free pair of neutral aluminum and technetium atoms, lowest electronic state found, relative to the separate atoms | scalar-relativistic PBE0 (remark: not checked against measurements) | interaction energy at a separation of 1.8 Å 0.677 eV | interaction energy at a separation of 2 Å -1.372 eV | interaction energy at a separation of 2.2 Å -2.046 eV
free pair of neutral nickel and technetium atoms, lowest electronic state found, relative to the separate atoms | scalar-relativistic r²SCAN (remark: not checked against measurements) | interaction energy at a separation of 0.7 Å 545.7 eV | interaction energy at a separation of 0.8 Å 307.8 eV
an isolated pair of neutral Be and Sr atoms, lowest electronic state found, relative to the separate atoms | scalar-relativistic ωB97M-V (remark: not checked against measurements) | interaction energy at a separation of 1.4 Å 10.90 eV | interaction energy at a separation of 1.5 Å 8.418 eV | interaction energy at a separation of 1.6 Å 6.711 eV | interaction energy at a separation of 1.8 Å 4.495 eV | interaction energy at a separation of 2 Å 3.131 eV | interaction energy at a separation of 2.2 Å 2.195 eV
free pair of neutral iron and xenon atoms, lowest electronic state found, relative to the separate atoms | scalar-relativistic LDA (remark: not checked against measurements) | interaction energy at a separation of 2.2 Å 0.714 eV | interaction energy at a separation of 2.4 Å 0.128 eV | interaction energy at a separation of 2.6 Å -0.082 eV | interaction energy at a separation of 2.8 Å -0.149 eV | interaction energy at a separation of 3 Å -0.159 eV | interaction energy at a separation of 3.25 Å -0.146 eV
free pair of neutral scandium atoms, lowest electronic state found, relative to the separate atoms | scalar-relativistic r²SCAN (remark: not checked against measurements) | interaction energy at a separation of 1.8 Å 0.937 eV | interaction energy at a separation of 2 Å -0.422 eV | interaction energy at a separation of 2.2 Å -0.945 eV
free pair of neutral boron and iridium atoms, lowest electronic state found, relative to the separate atoms | scalar-relativistic CCSD(T) (remark: not checked against measurements) | interaction energy at a separation of 0.2 Å 6115.2 eV | interaction energy at a separation of 0.25 Å 3740.9 eV | interaction energy at a separation of 0.3 Å 2449.6 eV | interaction energy at a separation of 0.35 Å 1660.4 eV | interaction energy at a separation of 0.4 Å 1152.4 eV | interaction energy at a separation of 0.45 Å 819.8 eV
free pair of neutral magnesium and vanadium atoms, lowest electronic state found, relative to the separate atoms | scalar-relativistic LDA (remark: not checked against measurements) | interaction energy at a separation of 1.6 Å 5.410 eV | interaction energy at a separation of 1.8 Å 2.359 eV | interaction energy at a separation of 2 Å 0.764 eV | interaction energy at a separation of 2.2 Å -0.067 eV | interaction energy at a separation of 2.4 Å -0.558 eV | interaction energy at a separation of 2.6 Å -0.762 eV
free pair of neutral arsenic and rhenium atoms, lowest electronic state found, relative to the separate atoms | scalar-relativistic PBE0 (remark: not checked against measurements) | interaction energy at a separation of 0.8 Å 495.1 eV | interaction energy at a separation of 0.9 Å 302.6 eV
an isolated pair of neutral Cr and Zn atoms, lowest electronic state found, relative to the separate atoms | scalar-relativistic MP2 (remark: not checked against measurements) | interaction energy at a separation of 1.3 Å 25.54 eV | interaction energy at a separation of 1.4 Å 17.03 eV | interaction energy at a separation of 1.5 Å 11.46 eV | interaction energy at a separation of 1.6 Å 7.709 eV | interaction energy at a separation of 1.8 Å 3.349 eV | interaction energy at a separation of 2 Å 1.269 eV
free pair of neutral indium and tin atoms, lowest electronic state found, relative to the separate atoms | scalar-relativistic MP2 (remark: not checked against measurements; less sure, as one determinant describes the pair poorly) | interaction energy at a separation of 0.9 Å 441.6 eV
an isolated pair of neutral Y and Au atoms, lowest electronic state found, relative to the separate atoms | scalar-relativistic PBE0 (remark: not checked against measurements) | interaction energy at a separation of 1.4 Å 40.57 eV | interaction energy at a separation of 1.5 Å 25.77 eV | interaction energy at a separation of 1.6 Å 16.09 eV | interaction energy at a separation of 1.8 Å 5.454 eV | interaction energy at a separation of 2 Å 0.466 eV | interaction energy at a separation of 2.2 Å -1.787 eV
free pair of neutral magnesium and ruthenium atoms, lowest electronic state found, relative to the separate atoms | scalar-relativistic MP2 (remark: not checked against measurements) | interaction energy at a separation of 2.4 Å -0.700 eV
an isolated pair of neutral Zn and Tc atoms, lowest electronic state found, relative to the separate atoms | scalar-relativistic Hartree-Fock (remark: not checked against measurements) | interaction energy at a separation of 1.3 Å 40.90 eV | interaction energy at a separation of 1.4 Å 28.22 eV | interaction energy at a separation of 1.5 Å 19.31 eV | interaction energy at a separation of 1.6 Å 13.46 eV | interaction energy at a separation of 1.8 Å 6.701 eV | interaction energy at a separation of 2 Å 3.385 eV
free pair of neutral selenium atoms, lowest electronic state found, relative to the separate atoms | scalar-relativistic Hartree-Fock (remark: not checked against measurements) | interaction energy at a separation of 0.6 Å 1056.1 eV | interaction energy at a separation of 0.7 Å 584.4 eV | interaction energy at a separation of 0.8 Å 340.8 eV | interaction energy at a separation of 0.9 Å 210.8 eV | interaction energy at a separation of 1 Å 136.0 eV | interaction energy at a separation of 1.1 Å 89.46 eV
an isolated pair of neutral Li and Ni atoms, lowest electronic state found, relative to the separate atoms | scalar-relativistic ωB97M-V (remark: not checked against measurements) | interaction energy at a separation of 0.7 Å 59.26 eV | interaction energy at a separation of 0.8 Å 34.06 eV | interaction energy at a separation of 0.9 Å 19.84 eV | interaction energy at a separation of 1 Å 11.87 eV | interaction energy at a separation of 1.1 Å 7.367 eV | interaction energy at a separation of 1.2 Å 4.757 eV
free pair of neutral silicon and iridium atoms, lowest electronic state found, relative to the separate atoms | scalar-relativistic ωB97M-V (remark: not checked against measurements; lacks spin-orbit coupling, which matters here) | interaction energy at a separation of 0.9 Å 189.2 eV | interaction energy at a separation of 1 Å 117.1 eV | interaction energy at a separation of 1.1 Å 71.45 eV | interaction energy at a separation of 1.2 Å 43.11 eV | interaction energy at a separation of 1.3 Å 25.25 eV | interaction energy at a separation of 1.4 Å 13.77 eV
free pair of neutral sulfur and lanthanum atoms, lowest electronic state found, relative to the separate atoms | scalar-relativistic LDA (remark: not checked against measurements) | interaction energy at a separation of 0.6 Å 894.7 eV | interaction energy at a separation of 0.7 Å 534.7 eV | interaction energy at a separation of 0.8 Å 342.7 eV | interaction energy at a separation of 0.9 Å 230.6 eV | interaction energy at a separation of 1 Å 155.5 eV | interaction energy at a separation of 1.1 Å 104.5 eV
an isolated pair of neutral Co and In atoms, lowest electronic state found, relative to the separate atoms | scalar-relativistic r²SCAN (remark: not checked against measurements; r2SCAN's free Co atom has a configuration that isn't the lowest in CCSD(T)) | interaction energy at a separation of 1 Å 150.8 eV | interaction energy at a separation of 1.1 Å 97.21 eV | interaction energy at a separation of 1.2 Å 62.39 eV | interaction energy at a separation of 1.3 Å 39.62 eV | interaction energy at a separation of 1.4 Å 25.19 eV | interaction energy at a separation of 1.5 Å 15.93 eV
free pair of neutral hafnium and lead atoms, lowest electronic state found, relative to the separate atoms | scalar-relativistic MP2 (remark: not checked against measurements) | interaction energy at a separation of 1 Å 334.7 eV | interaction energy at a separation of 1.1 Å 214.6 eV
free pair of neutral helium and technetium atoms, lowest electronic state found, relative to the separate atoms | scalar-relativistic ωB97M-V (remark: not checked against measurements) | interaction energy at a separation of 2.2 Å 0.481 eV | interaction energy at a separation of 2.4 Å 0.343 eV | interaction energy at a separation of 2.6 Å 0.229 eV
free pair of neutral copper and arsenic atoms, lowest electronic state found, relative to the separate atoms | scalar-relativistic MP2 (remark: not checked against measurements) | interaction energy at a separation of 2 Å -1.726 eV
an isolated pair of neutral S and Ru atoms, lowest electronic state found, relative to the separate atoms | scalar-relativistic CCSD(T) (remark: not checked against measurements) | interaction energy at a separation of 0.7 Å 450.7 eV | interaction energy at a separation of 0.9 Å 169.6 eV | interaction energy at a separation of 1 Å 101.9 eV | interaction energy at a separation of 1.1 Å 61.78 eV | interaction energy at a separation of 1.2 Å 37.05 eV | interaction energy at a separation of 1.3 Å 21.21 eV
an isolated pair of neutral Sc and Cs atoms, lowest electronic state found, relative to the separate atoms | scalar-relativistic PBE0 (remark: not checked against measurements) | interaction energy at a separation of 1.2 Å 88.75 eV | interaction energy at a separation of 1.3 Å 62.84 eV | interaction energy at a separation of 1.4 Å 44.73 eV | interaction energy at a separation of 1.5 Å 31.75 eV | interaction energy at a separation of 1.6 Å 22.52 eV | interaction energy at a separation of 1.8 Å 11.20 eV
free pair of neutral niobium and thallium atoms, lowest electronic state found, relative to the separate atoms | scalar-relativistic MP2 (remark: not checked against measurements; lacks spin-orbit coupling, which matters here) | interaction energy at a separation of 1.8 Å 10.73 eV | interaction energy at a separation of 2 Å 3.697 eV | interaction energy at a separation of 2.2 Å 0.332 eV | interaction energy at a separation of 2.4 Å -1.106 eV | interaction energy at a separation of 2.6 Å -1.589 eV
free pair of neutral hydrogen and rhenium atoms, lowest electronic state found, relative to the separate atoms | scalar-relativistic LDA (remark: not checked against measurements) | interaction energy at a separation of 0.3 Å 503.9 eV | interaction energy at a separation of 0.35 Å 346.3 eV | interaction energy at a separation of 0.4 Å 245.8 eV
an isolated pair of neutral Mg and I atoms, lowest electronic state found, relative to the separate atoms | scalar-relativistic r²SCAN (remark: not checked against measurements) | interaction energy at a separation of 1.1 Å 74.87 eV | interaction energy at a separation of 1.2 Å 51.57 eV | interaction energy at a separation of 1.3 Å 36.10 eV | interaction energy at a separation of 1.4 Å 25.27 eV | interaction energy at a separation of 1.5 Å 17.38 eV | interaction energy at a separation of 1.6 Å 11.54 eV
free pair of neutral chlorine and nickel atoms, lowest electronic state found, relative to the separate atoms | scalar-relativistic CCSD(T) (remark: not checked against measurements) | interaction energy at a separation of 1.8 Å -3.002 eV
an isolated pair of neutral Rh and I atoms, lowest electronic state found, relative to the separate atoms | scalar-relativistic PBE0 (remark: not checked against measurements) | interaction energy at a separation of 0.8 Å 660.2 eV | interaction energy at a separation of 0.9 Å 416.3 eV | interaction energy at a separation of 1 Å 268.5 eV | interaction energy at a separation of 1.1 Å 173.0 eV | interaction energy at a separation of 1.2 Å 111.0 eV | interaction energy at a separation of 1.3 Å 71.23 eV
an isolated pair of neutral Cl and Os atoms, lowest electronic state found, relative to the separate atoms | scalar-relativistic ωB97M-V (remark: not checked against measurements) | interaction energy at a separation of 0.7 Å 575.6 eV | interaction energy at a separation of 0.8 Å 348.2 eV | interaction energy at a separation of 0.9 Å 212.5 eV
free pair of neutral strontium and antimony atoms, lowest electronic state found, relative to the separate atoms | scalar-relativistic CCSD(T) (remark: not checked against measurements; less sure, as one determinant describes the pair poorly) | interaction energy at a separation of 2.8 Å -0.406 eV
free pair of neutral xenon and rhenium atoms, lowest electronic state found, relative to the separate atoms | scalar-relativistic r²SCAN (remark: not checked against measurements; lacks spin-orbit coupling, which matters here) | interaction energy at a separation of 2 Å 6.590 eV | interaction energy at a separation of 2.2 Å 3.251 eV | interaction energy at a separation of 2.4 Å 1.654 eV | interaction energy at a separation of 2.6 Å 0.899 eV | interaction energy at a separation of 2.8 Å 0.515 eV | interaction energy at a separation of 3 Å 0.301 eV
free pair of neutral sulfur and xenon atoms, lowest electronic state found, relative to the separate atoms | scalar-relativistic CCSD(T) (remark: not checked against measurements) | interaction energy at a separation of 2.6 Å 0.765 eV | interaction energy at a separation of 2.8 Å 0.437 eV | interaction energy at a separation of 3 Å 0.212 eV | interaction energy at a separation of 3.25 Å 0.072 eV